Y6ON5 in C2/m by r2SCAN -> volume-normalised absorption cross-section of a small spherical particle in water over 400–700 nm 4.0 μm²/μm³, volume-normalised absorption cross-section of a small spherical particle in water over 700–1350 nm 29 μm²/μm³
Ca4AlSi3 in Pmm2 by r2SCAN -> volume-normalised absorption cross-section of a small spherical particle in water over 400–700 nm 14 μm²/μm³, volume-normalised absorption cross-section of a small spherical particle in water over 700–1350 nm 5.5 μm²/μm³
Sc6Ru5Ir in Immm by r2SCAN -> volume-normalised absorption cross-section of a small spherical particle in water over 400–700 nm 14 μm²/μm³, volume-normalised absorption cross-section of a small spherical particle in water over 700–1350 nm 11 μm²/μm³
Mg8Ga2Sn in C2/m by r2SCAN -> volume-normalised absorption cross-section of a small spherical particle in water over 400–700 nm 7.6 μm²/μm³, volume-normalised absorption cross-section of a small spherical particle in water over 700–1350 nm 2.9 μm²/μm³
PtCuGa2 in P-1 by r2SCAN -> volume-normalised absorption cross-section of a small spherical particle in water over 400–700 nm 18 μm²/μm³, volume-normalised absorption cross-section of a small spherical particle in water over 700–1350 nm 4.1 μm²/μm³
La3PdSn3Ge2 in P-62m by r2SCAN -> volume-normalised absorption cross-section of a small spherical particle in water over 400–700 nm 14 μm²/μm³, volume-normalised absorption cross-section of a small spherical particle in water over 700–1350 nm 5.8 μm²/μm³
BaCu2As2 in P4/nmm by r2SCAN -> volume-normalised absorption cross-section of a small spherical particle in water over 400–700 nm 14 μm²/μm³, volume-normalised absorption cross-section of a small spherical particle in water over 700–1350 nm 12 μm²/μm³
Mn2ZrNbO8 in Cmmm by r2SCAN+U -> volume-normalised absorption cross-section of a small spherical particle in water over 400–700 nm 5.6 μm²/μm³, volume-normalised absorption cross-section of a small spherical particle in water over 700–1350 nm 9.6 μm²/μm³
Y2TaIr4Ga3 in P-4m2 by r2SCAN -> volume-normalised absorption cross-section of a small spherical particle in water over 400–700 nm 14 μm²/μm³, volume-normalised absorption cross-section of a small spherical particle in water over 700–1350 nm 5.3 μm²/μm³
BaSn4Bi2 in C2/m by r2SCAN+rVV10 -> volume-normalised absorption cross-section of a small spherical particle in water over 400–700 nm 10 μm²/μm³, volume-normalised absorption cross-section of a small spherical particle in water over 700–1350 nm 2.9 μm²/μm³
Ca5Pt4Ag in P4/mmm by r2SCAN -> volume-normalised absorption cross-section of a small spherical particle in water over 400–700 nm 32 μm²/μm³, volume-normalised absorption cross-section of a small spherical particle in water over 700–1350 nm 3.0 μm²/μm³
LaAg2Ga2 in I4/mmm by r2SCAN -> volume-normalised absorption cross-section of a small spherical particle in water over 400–700 nm 26 μm²/μm³, volume-normalised absorption cross-section of a small spherical particle in water over 700–1350 nm 6.0 μm²/μm³